{"formula": "monoclinic HfO₂", "sg": "No. 14", "case": "silicon substitutional on hafnium, spin magnetic moments of 0 and 1 μB in charge states 0 and -1, respectively, metastable in charge state 0", "xc": "HISS", "remark": "the host also self-traps holes; such values missed their lab check", "vertical emission energy for radiative capture of a hole by the defect in charge state -1 [eV]": 3.01}
{"formula": "loss of one H atom from adsorbed CH₃C(CH)N to the Mo(111) surface, leaving CH₂C(CH)N* and H*", "xc": "harmonic transition-state theory on rev-vdW-DF2", "remark": "this method missed its lab check on barriers", "log₁₀ of the forward rate constant k_f (s⁻¹) at 200 °C": 3.6, "log₁₀ of the forward rate constant k_f (s⁻¹) at 300 °C": 5.2, "log₁₀ of the forward rate constant k_f (s⁻¹) at 400 °C": 6.3, "log₁₀(k_−1/s⁻¹), reverse step, per site with θ = 1 for each reacting adsorbate, T = 300 °C": 5.1}
{"formula": "otherwise clean Si(001)-2×1 with one As atom at the nearest like top-layer site not bonded to the site", "case": "reaction H* + H* → H2(g) (recombinative desorption) at the two atoms of one dimer (Si-H and Si-H), 2.36 nm² supercell", "xc": "RPBE//r2SCAN+rVV10", "remark": "not checked against measurements", "ΔE to the non-interacting products (reaction energy) [eV]": 1.74, "energy of reaction to the adsorbed products (desorption not included) [eV]": 1.74, "product desorption energy [eV]": 0.00}
{"formula": "Ge(001)-2x1:Cl", "case": "reaction H(g) + Cl* → HCl(g) (abstraction by a radical) at a surface Ge atom, 2.56 nm² supercell", "xc": "transition-state theory on HSE06-D3(BJ)//r2SCAN+rVV10", "remark": "r2SCAN+rVV10 missed its lab check on barriers", "log rate (base 10, s⁻¹ per free site) with the gas at 1 Torr as the initial state, at 300 °C": 4.9, "log rate (base 10, s⁻¹ per free site) with the gas at 1 Torr as the initial state, at 400 °C": 5.1, "log rate (base 10, s⁻¹ per free site) with the gas at 1 Torr as the initial state, at 500 °C": 5.2}
{"formula": "substitutional Zn on the Ta site in amorphous Ta₅₀Si₂₀N₃₀", "case": "averaged over the different sites", "xc": "PBEsol on r2SCAN geometries", "remark": "not checked against measurements; a learned potential made the glass", "ΔE_sub, reference: bulk Zn, bulk Ta [eV]": 1.68}
{"formula": "free pair of neutral titanium and zirconium atoms", "case": "lowest electronic state found, interaction energy divided by the bare nuclear Coulomb repulsion", "xc": "scalar-relativistic r2SCAN", "remark": "not checked against measurements", "ratio of the interatomic potential to the unscreened nuclear Coulomb repulsion at 0.25 Å": 0.182, "ratio of the interatomic potential to the unscreened nuclear Coulomb repulsion at 0.3 Å": 0.145, "ratio of the interatomic potential to the unscreened nuclear Coulomb repulsion at 0.35 Å": 0.115, "ratio of the interatomic potential to the unscreened nuclear Coulomb repulsion at 0.4 Å": 0.0906, "ratio of the interatomic potential to the unscreened nuclear Coulomb repulsion at 0.45 Å": 0.0728, "ratio of the interatomic potential to the unscreened nuclear Coulomb repulsion at 0.5 Å": 0.0596}
{"formula": "the gas-phase oxidative addition Co(CO)2(NO) + Si2H6 → Co(SiH3)2(CO)2(NO)", "xc": "ωB97X-D3(BJ)", "remark": "spin-contaminated; the path may end in a higher isomer of the product", "ΔS_r(T = 298 K, P = 1 bar) [J/(mol K)]": -179.5, "ΔZPE of reaction [kJ mol⁻¹]": 12.3}
{"formula": "loss of one H atom from adsorbed Hf(NH)Br₂ to the Hf/N-terminated HfN(100) surface, leaving HfNBr₂* and H*", "xc": "rev-vdW-DF2", "remark": "this method puts whole depositions too far uphill; the program warned about an electronic state", "reaction energy with each species adsorbed separately [eV]": 0.05}
{"formula": "clean NiAl(110) slab", "case": "C atom (bonded to 3 H and C) of intact adsorbed EtCOOH, adsorbed at a surface density of 1.08 × 10¹⁴ per cm²", "xc": "r2SCAN+rVV10", "C–H bond length [Å]": 1.09, "C–C bond length [Å]": 1.52, "height h above the top non-H atom of the adsorbate-free slab [Å]": 4.6}
{"formula": "the (503)[010] symmetric tilt grain boundary in β-Sn", "xc": "GGA-PBEsol", "remark": "not checked against measurements; the work of separation may be too high; the cut leaves faces that lie above the crystal's plain ones; may depend on the cell's size; the boundary is a wide layer", "separation energy [J/m2]": 0.89}
{"formula": "gas-phase ligand exchange Zn(CH3)2 + Zn(C2H5)2 → Zn(C2H5)(CH3) + Zn(C2H5)(CH3)", "xc": "CCSD(T)//ωB97X-D3(BJ)", "remark": "not checked against measurements", "Δ_rH(298 K) [kJ mol⁻¹]": 0.1}
{"formula": "Al₀.₇₅Sc₀.₂₅N (wurtzite), O content 6.25% of anion sites, compensating cation vacancies 2.08% of cation sites", "case": "single-domain (0001) epitaxial film, +3% biaxial strain, alloy modeled by one Al₃₅Sc₁₂N₄₅O₃ SQS", "xc": "r²SCAN", "remark": "the same calculation in r2SCAN+rVV10 missed its lab check", "d33,eff of a clamped film along the film normal [pm/V]": 15.38}